formula, space group, system, method, result
orthorhombic Rb₂MgIBr₃, Immm, P = 3 GPa, PET-MAD-S 1.6+D3(BJ) (machine-learned potential), mean atomic volume 33 Å3/atom
SrSnS3, Pm-3m, at 12 GPa, r2SCAN, bulk modulus B 117 GPa
rhombohedral COSe, R3m, -, PBEsol+D3(BJ), hole effective mass mh* harmonically averaged over directions 2.874 m0
LaPt3, Pm-3m, -, PBEsol, density of states within about 0.2 eV of the Fermi energy 0.593 states/eV per atom; average electron speed at the Fermi level 4.536 10⁵ m/s; Hill shear modulus 60.96 GPa; Young's modulus (Voigt–Reuss–Hill average) 163.5 GPa; second-order elastic constant C11 235.3 GPa; second-order elastic constant C12 139.8 GPa